Calculated properties

- SiH2(NEt2)2 adsorbed on hydroxylated β-Ga2O3(010), with 5.8 terminal OH and 5.8 bridging OH per nm², molecular adsorbate, areal density 0.49 nm⁻²: ωB97M-V//r²SCAN+rVV10 (remark: not checked against measurements; at best metastable, as a reacted form is lower in r2SCAN+rVV10) adsorbate binding energy E$_b$ (more negative = stronger binding) -1.17 eV
- SiMe3Cl adsorbed on bare α-Al2O3(1-102), coverage 0.82 per nm², intact: ωB97M-V//r²SCAN+rVV10 (remark: not checked against measurements; at best metastable, as a reacted form is lower in r2SCAN+rVV10) adsorbate binding energy E$_b$ (more negative = stronger binding) -0.99 eV
- Ir(MeCp)(chd) adsorbed on Ir(211) precovered with 7.7 CO per nm², 1.82 nm² cell, chd: 1,3-cyclohexadiene: r²SCAN+rVV10//rev-vdW-DF2 (remark: the same calculation in rev-vdW-DF2 missed its lab check on clean surfaces; an adsorbate's ring lies on the surface, and has nearly left its metal) adsorption energy ΔE$_{ads}$ (exothermic negative) -2.36 eV
- Al(N(CH3)2)2(MeCp) adsorbed on Al-terminated D023-ZrAl3(110): optB88-vdW//rev-vdW-DF2 (remark: the same calculation in rev-vdW-DF2 missed its lab check) adsorption energy ΔE$_{ads}$ (exothermic negative) -3.12 eV, energy of formation from Al(s), CH$_4$(g), NH$_3$(g) and H$_2$(g) 6.28 eV
- adsorbed N$_2$H$_4$ on a molybdenum (321) surface already covered with 1.2 ethylbenzene molecules per square nanometer, 1.67 nm² cell, PhEt: ethylbenzene: optB88-vdW//rev-vdW-DF2 (remark: the same calculation in rev-vdW-DF2 missed its lab check on clean surfaces) adsorption energy ΔE$_{ads}$ (exothermic negative) -1.74 eV
- Ti(N(CH3)2)2Cl2 adsorbed on Al-terminated γ-TiAl(110) precovered with 7.3 CH3 per nm², periodic surface cell of 1.37 square nanometres: RPBE//rev-vdW-DF2 (remark: the same calculation in rev-vdW-DF2 missed its lab check on clean surfaces; the surface itself rearranges; the layer rearranges into a lower form than its reference; an adsorbed state may be short-lived) adsorption energy ΔE$_{ads}$ (exothermic negative) 0.48 eV
- trisilylamine adsorbed on hydroxylated bixbyite In2O3(111), with 3.4 bridging OH per nm², coverage 0.56 per nm², intact: HSE06-D3//r²SCAN+rVV10 (remark: not checked against measurements; at best metastable, as a reacted form is lower in r2SCAN+rVV10; a bond of the surface opens) adsorbate binding energy E$_b$ (more negative = stronger binding) -1.77 eV
- Co(acac)3 adsorbed on Si-terminated CoSi2(111) precovered with 4.0 I per nm², 1.49 nm² cell, acac: acetylacetonate: optB88-vdW//rev-vdW-DF2 (remark: the same calculation in rev-vdW-DF2 missed its lab check on clean surfaces) adsorption energy ΔE$_{ads}$ (exothermic negative) -1.33 eV
- H$_2$O on Al/Co-terminated CoAl(110) with 13.2 preadsorbed O atoms/nm², periodic surface cell of 0.91 square nanometres: r²SCAN+rVV10//rev-vdW-DF2 (remark: the same calculation in rev-vdW-DF2 missed its lab check on clean surfaces; the surface itself rearranges; the energy of spin polarization is rev-vdW-DF2's; the layer rearranges into a higher form than its reference, and a lower one may exist; may include a further rebuilding of the surface; the slab's lower magnetic state isn't used) adsorption energy ΔE$_{ads}$ (exothermic negative) -2.45 eV, adsorption energy relative to that on the clean surface (positive = destabilized) -1.97 eV
- Ni(dmap)2 adsorbed on Ni/Si-terminated NiSi(111) precovered with 10.4 O per nm², 1.54 nm² cell, dmap: 1-dimethylamino-2-propoxide: RPBE//rev-vdW-DF2 (remark: the same calculation in rev-vdW-DF2 missed its lab check on clean surfaces; the surface itself rearranges; the layer rearranges into a lower form than its reference; an adsorbed state may be short-lived; the layer has a lower arrangement that the search missed; may include a further rebuilding of the surface) adsorption energy ΔE$_{ads}$ (exothermic negative) -1.33 eV
- Al(CH3CH(CH2)CH3)3 adsorbed on Al/Ni-terminated NiAl(110) precovered with 6.1 Cl per nm², periodic surface cell of 1.64 square nanometres: rev-vdW-DF2 (remark: this method missed its lab check on clean surfaces; the layer rearranges into a higher form than its reference, and a lower one may exist; an adsorbed state may be short-lived; it may split as it lands; the search may have missed a lower arrangement of the layer) adsorption energy ΔE$_{ads}$ (exothermic negative) -1.00 eV
- ZnEt2 adsorbed on TiN(111), with a full layer of F in the places of the next N, molecular adsorbate, areal density 1.08 nm⁻²: rev-vdW-DF2 (remark: not checked against measurements; an idealized termination) adsorbate binding energy E$_b$ (more negative = stronger binding) -0.39 eV
- Ru(chd)(CO)3 adsorbed on Ru(10-15) precovered with 11.8 H per nm², 1.69 nm² cell, chd: 1,3-cyclohexadiene: RPBE//rev-vdW-DF2 (remark: the same calculation in rev-vdW-DF2 missed its lab check on clean surfaces; an adsorbed state may be short-lived) adsorption energy ΔE$_{ads}$ (exothermic negative) 0.65 eV
- MoOBr$_4$ adsorbed on the Si-terminated Mo$_5$Si$_3$(110) surface: RPBE//rev-vdW-DF2 (remark: the same calculation in rev-vdW-DF2 missed its lab check) adsorption energy ΔE$_{ads}$ (exothermic negative) -1.83 eV, energy of formation from Mo(s), HBr(g), H$_2$O(g) and H$_2$(g) -2.78 eV
- Zr(NMe2)4 adsorbed on aminated monoclinic HfO2(001), with 3.8 bridging NH2 and 3.8 bridging OH per nm², molecular adsorbate, areal density 0.95 nm⁻²: rev-vdW-DF2//r²SCAN+rVV10 (remark: not checked against measurements; partly dissociated, with a bond stretched by over 18%; the surface is metastable, as it has a lower form) adsorbate binding energy E$_b$ (more negative = stronger binding) -1.03 eV
- MoO$_2$Cl$_2$ on a suspended single layer of MoSe$_2$, molecular adsorbate, areal density 0.66 nm⁻²: HSE06-D3//r²SCAN+rVV10 (remark: not checked against measurements) adsorbate binding energy E$_b$ (more negative = stronger binding) -0.75 eV
- CHF3 adsorbed on bare Ni(111), coverage 1.20 per nm², intact: vdW-DF2 (remark: the same calculation in r2SCAN+rVV10 missed its lab check) adsorbate binding energy E$_b$ (more negative = stronger binding) -0.18 eV
- NH$_2$ on pristine rutile-type SnO$_2$(110), molecular adsorbate, areal density 0.78 nm⁻²: RPBE-D3//r²SCAN+rVV10 (remark: not checked against measurements; depends on the slab's thickness) adsorbate binding energy E$_b$ (more negative = stronger binding) -1.31 eV
- Rh(C$_2$H$_4$)$_2$(acac) adsorbed on the (211) facet of rhodium precovered with 5.6 CH$_3$ per square nanometre, 1.78 nm² cell, acac: acetylacetonate: optB88-vdW//rev-vdW-DF2 (remark: the same calculation in rev-vdW-DF2 missed its lab check on clean surfaces) adsorption energy ΔE$_{ads}$ (exothermic negative) -1.06 eV
- SiHCl$_3$ on pristine rutile-type TiO$_2$(110), molecular adsorbate, areal density 0.87 nm⁻²: RPBE-D3//r²SCAN+rVV10 (remark: not checked against measurements; depends on the slab's thickness; at best metastable, as a reacted form is lower in r2SCAN+rVV10) adsorbate binding energy E$_b$ (more negative = stronger binding) -0.66 eV
- Co(iPr-amd)2 adsorbed on Co/Si-terminated CoSi(100) precovered with 3.8 I per nm², 1.56 nm² cell, iPr-amd: N,N'-diisopropylacetamidinate: RPBE//rev-vdW-DF2 (remark: the same calculation in rev-vdW-DF2 missed its lab check on clean surfaces; the search may have missed a lower arrangement of the layer; may be bound too weakly, as this method favours another spin) adsorption energy ΔE$_{ads}$ (exothermic negative) 0.56 eV
- CH$_3$ adsorbed on Ni-terminated δ-Ni$_2$Si(100) (axes b < a < c) precovered with 5.7 Cl per nm², periodic surface cell of 1.05 square nanometres: r²SCAN+rVV10//rev-vdW-DF2 (remark: the same calculation in rev-vdW-DF2 missed its lab check on clean surfaces) adsorption energy ΔE$_{ads}$ (exothermic negative) -2.27 eV, adsorption energy relative to that on the clean surface (positive = destabilized) -0.12 eV
- Sn(NMe2)4 adsorbed on bare Al(111), coverage 0.91 per nm², intact: r²SCAN+rVV10 (remark: this method missed its lab check; partly dissociated, with a bond stretched by over 18%; at best metastable, as a reacted form is lower in r2SCAN+rVV10) adsorbate binding energy E$_b$ (more negative = stronger binding) -2.83 eV
- Si3H8 adsorbed on Si-terminated PtSi(011) (axes b < a < c) precovered with 4.4 PF3 per nm², 1.58 nm² cell: optB88-vdW//rev-vdW-DF2 (remark: the same calculation in rev-vdW-DF2 missed its lab check on clean surfaces; the layer has a lower arrangement that the search missed; the search may have missed a lower arrangement of the layer) adsorption energy ΔE$_{ads}$ (exothermic negative) -0.73 eV, adsorption energy relative to that on the clean surface (positive = destabilized) -0.14 eV